Formula	Case	Theory	Remark	Result
aqueous cleavage of the Si-C bond of Si(OH)3-CH2OH (a cluster model of a low-k film, as made or after a plasma) by F⁻	3 further explicit waters, etchant at 1 mol/L, associative path	ωB97M-V/C-PCM//B3LYP-D4	this method missed its lab check	Gibbs free energy of association of the separated reactants into the reactant complex at 25 °C 3.8 kJ/mol; ΔG of TS1 for Si-F bond formation at 25 °C with respect to the separate reactants 33.2 kJ/mol; ΔG of the adduct intermediate with respect to the separate reactants at 25 °C 14.7 kJ/mol; Gibbs free energy of TS2 (Si–C bond cleavage with H transfer) relative to the separated reactants at 25 °C 127.2 kJ/mol; free energy of the product complex with respect to the isolated reactants at 25 °C -95.6 kJ/mol
aqueous Sn(OH)3-OSn(OH)3 + HF reaction (Sn–O cleavage, SnO2 cluster model)	4 further explicit waters, etchant at 1 mol/L, a path on which the metal first binds the new group	r²SCAN-D4/SMD//B3LYP-D4	this method missed its lab check; includes the metal's uptake of water; the metal may hold too few waters; forms with a further bridge, which can be much lower, were left out	Gibbs free energy of association of the separated reactants into the reactant complex at 25 °C -119.9 kJ/mol; G_rel of the Sn–F bond-forming, H-transfer transition state TS1 (25 °C, zero at separated reactants) -78.2 kJ/mol; relative Gibbs energy ΔG of the intermediate (bond uncleaved, incoming non-water group bound to the metal, 25 °C, separated reactants as zero) -144.3 kJ/mol; Gibbs energy at 25 °C of the second transition state, where the tin–oxygen bond breaks, referenced to infinitely separated reactants -86.7 kJ/mol; free energy of the product complex with respect to the isolated reactants at 25 °C -99.0 kJ/mol
the aqueous cleavage of the Sn-O bond of Sn(CH3)(OH)2-OSn(OH)2CH3 (a cluster model of a tin-oxo resist) by HO2⁻ (keeping its O-O bond)	3 further explicit waters, etchant at 1 mol/L, a path on which the metal first binds the new group	LC-ωPBE-D3(BJ)/SMD//B3LYP-D4	this method missed its lab check; includes the metal's uptake of water; the metal may hold too few waters; forms with a further bridge, which can be much lower, were left out	Gibbs free energy of association of the separated reactants into the reactant complex at 25 °C -34.9 kJ/mol; ΔG of TS1 for Sn-O bond formation at 25 °C with respect to the separate reactants -24.1 kJ/mol; relative Gibbs energy of intermediate 1 (bond intact, new group other than H2O on the metal center, 25 °C, separated reactants = 0) -32.4 kJ/mol; Gibbs energy ΔG at 25 °C of transition state 2 (2 hydrogen transfers) referenced to infinitely separated reactants -16.4 kJ/mol; ΔG(IM2) relative to isolated reactants (bond unbroken, new metal-bound group other than H₂O, T = 25 °C) -43.5 kJ/mol; free energy of the product complex with respect to the isolated reactants at 25 °C -18.2 kJ/mol
aqueous-phase reaction of HF2⁻ with SiH2(OH)-Si(OH)3 (Si cluster model) that breaks the Si-Si bond	3 further explicit waters, etchant at 1 mol/L, associative path	ωB97M-V/SMD//B3LYP-D4	this method missed its lab check	Gibbs free energy of association of the separated reactants into the reactant complex at 25 °C 3.3 kJ/mol; G_rel of the Si–F bond-forming, H-transfer transition state TS1 (25 °C, zero at separated reactants) 56.0 kJ/mol; ΔG for forming the first intermediate, an adduct, from the separate reactants at 25 °C 0.1 kJ/mol; ΔG‡(TS2) with respect to the separated reactants for Si–F bond formation at 25 °C 70.4 kJ/mol; Gibbs energy ΔG of the 2nd intermediate (addition complex) relative to the infinitely separated reactants at 25 °C 39.9 kJ/mol; Gibbs energy of the third transition state relative to the separated reactants (Si-Si breaks, 25 °C) 73.0 kJ/mol
aqueous Si(OSiH3)(OH)2-OSiH3 + H2SO4 reaction (Si–O cleavage, SiO2 cluster model)	3 further explicit waters, etchant at 1 mol/L, its parts already together, associative path	PBE0-D3(BJ)/SMD//B3LYP-D4	this method missed its lab check	Gibbs free energy of association of the separated reactants into the reactant complex at 25 °C 8.1 kJ/mol; ΔG‡(TS1) relative to separated reactants (Si–O formation + 2 H transfers, 25 °C) 68.6 kJ/mol; ΔG of the adduct intermediate with respect to the separate reactants at 25 °C 66.6 kJ/mol; Gibbs energy at 25 °C of the second transition state, where the silicon–oxygen bond breaks, referenced to infinitely separated reactants 72.8 kJ/mol; free energy of the product complex with respect to the isolated reactants at 25 °C 34.6 kJ/mol
aqueous oxidation of the Si-Si bond of Si(OH)-Si at a corner of a ten-atom cage cut from silicon and capped with H, as on a (111) face (a cluster model of silicon) by HO2⁻	3 further explicit waters, etchant at 1 mol/L, multistep oxidation	PBE0-D3(BJ)/SMD//B3LYP-D4	this method missed its lab check	Gibbs free energy of association of the separated reactants into the reactant complex at 25 °C -14.4 kJ/mol; ΔG of TS1 for Si-O bond formation at 25 °C with respect to the separate reactants 29.9 kJ/mol; ΔG of the adduct intermediate with respect to the separate reactants at 25 °C 7.9 kJ/mol; TS2 free energy relative to the sum of the isolated reactants (Si-O forms as Si-Si and O-O break with H transfer, T = 25 °C) 12.8 kJ/mol; free energy of the product complex with respect to the isolated reactants at 25 °C -486.7 kJ/mol
aqueous cleavage of the Si-Cl bond of Si(OSiH3)(OH)2-Cl (a cluster model of SiO2 with leftover Cl) by water	3 further explicit waters, in pure water, direct path with no adduct	r²SCAN-D4/SMD//B3LYP-D4	this method missed its lab check	Gibbs free energy of association of the separated reactants into the reactant complex at 25 °C 0.4 kJ/mol; Gibbs energy of activation Δ‡G at 25 °C referenced to the separated reactants (Si–O bond making, Si–Cl bond breaking, hydrogen transfer) 39.5 kJ/mol; free energy of the product complex with respect to the isolated reactants at 25 °C -32.9 kJ/mol
HF attack on cluster-modeled low-k organosilicate (Si(CH3)3-OSiH3) in water with Si-O bond rupture	3 further explicit waters, etchant at 1 mol/L, associative path	LC-ωPBE-D3(BJ)/SMD//B3LYP-D4	this method missed its lab check	Gibbs free energy of association of the separated reactants into the reactant complex at 25 °C 29.1 kJ/mol; ΔG of the adduct intermediate with respect to the separate reactants at 25 °C 111.0 kJ/mol; free energy of the product complex with respect to the isolated reactants at 25 °C 22.4 kJ/mol
aqueous cleavage of the Ge-H bond of GeH(GeH3)2-H (a cluster model of germanium) by water (helped by HF)	3 further explicit waters, etchant at 1 mol/L, direct path with no adduct	r²SCAN-D4/SMD//B3LYP-D4	this method missed its lab check	Gibbs free energy of association of the separated reactants into the reactant complex at 25 °C 25.0 kJ/mol; transition-state Gibbs energy with respect to the separated reactants at 25 °C (Ge-O bond forming, Ge-H bond breaking, hydrogen transfer) 142.3 kJ/mol; free energy of the product complex with respect to the isolated reactants at 25 °C 17.8 kJ/mol
Si-O hydrolysis step in acidic wet etching of SiO2 (modeled by the Si(OH)3-OSiH3 cluster) with aqueous H3O⁺	no further explicit waters, etchant at 1 mol/L, associative path	LC-ωPBE-D3(BJ)/SMD//B3LYP-D4	this method missed its lab check; with so few waters the separated reactants lie too high, so the etchant seems too reactive	Gibbs free energy of association of the separated reactants into the reactant complex at 25 °C -0.5 kJ/mol; ΔG of TS1 for Si-O bond formation at 25 °C with respect to the separate reactants 77.9 kJ/mol; ΔG of the adduct intermediate with respect to the separate reactants at 25 °C 49.8 kJ/mol; Gibbs energy at 25 °C of the second transition state, where the silicon–oxygen bond breaks, referenced to infinitely separated reactants 63.7 kJ/mol; free energy of the product complex with respect to the isolated reactants at 25 °C 28.5 kJ/mol
the aqueous cleavage of the Si-Si bond of Si(SiH3)(OH)F-SiH3 (a cluster model of silicon) by OH⁻	3 further explicit waters, etchant at 1 mol/L, associative path	PBE0-D3(BJ)/SMD//B3LYP-D4	this method missed its lab check	Gibbs free energy of association of the separated reactants into the reactant complex at 25 °C -25.7 kJ/mol; ΔG‡(TS1) relative to separated reactants (Si–O formation + 2 H transfers, 25 °C) 17.5 kJ/mol; ΔG for forming the first intermediate, an adduct, from the separate reactants at 25 °C -18.4 kJ/mol; Gibbs free energy of TS2 (Si–Si bond cleavage) relative to the separated reactants at 25 °C -4.2 kJ/mol; second-intermediate free energy referenced to the free reactants (bond broken, entering group bonded to the centre, 25 °C) -22.1 kJ/mol; ΔG‡ for H transfer via TS3 measured from the separated reactants at 25 °C -24.9 kJ/mol
[Ga(OH)3-OSi(OH)3]⁻ + HF2⁻ reaction (Ga–O bond cleavage, aqueous, cluster model of Ga silicate)	3 further explicit waters, etchant at 1 mol/L, a path on which the metal first binds the new group	ωB97M-V/C-PCM//B3LYP-D4	this method missed its lab check; continuum solvation is poor at so high a charge; includes the metal's uptake of water; the metal may hold too few waters; forms with a further bridge, which can be much lower, were left out	Gibbs free energy of association of the separated reactants into the reactant complex at 25 °C 4.1 kJ/mol; G_rel of the Ga–F bond-forming, H-transfer transition state TS1 (25 °C, zero at separated reactants) 19.3 kJ/mol; relative Gibbs energy of intermediate 1 (bond intact, new group other than H2O on the metal center, 25 °C, separated reactants = 0) -13.7 kJ/mol; ΔG‡(TS2) with respect to the separated reactants for Ga–F bond formation at 25 °C 1.9 kJ/mol; ΔG(IM2) relative to isolated reactants (bond unbroken, new metal-bound group other than H₂O, T = 25 °C) -7.3 kJ/mol; ΔG(TS3, Ga–O cleavage) vs. separated reactants at 25 °C 29.2 kJ/mol